Calculated properties

Formula  Space group  System  Theory  Remark  Surface energy per unit area [J/m²]
Cr3Si-type Mo3Al (100)  -  -  r2SCAN meta-GGA  -  2.96
cubic Sc3BiO (100)  Pm-3m, No. 221  -  r²SCAN+rVV10  -  0.87
hexagonal SiP2O7 (10-10)  P63/m, No. 176  -  r2SCAN meta-GGA  -  0.99
LiPbP3O9  P-1  (011) surface  r²SCAN+rVV10  -  0.47
SmPtGa  Pnma  (101) surface  r2SCAN meta-GGA  -  1.13
rhombohedral Sc3TiO6 (14-50)  R-3, No. 148  -  r2SCAN meta-GGA  may be polar  1.51
monoclinic CsAsOF4 (11-1)  P21/c, No. 14  -  r²SCAN+rVV10  -  0.23
orthorhombic In5SnSb3Te (401)  C2221, No. 20  -  r²SCAN+rVV10  -  0.57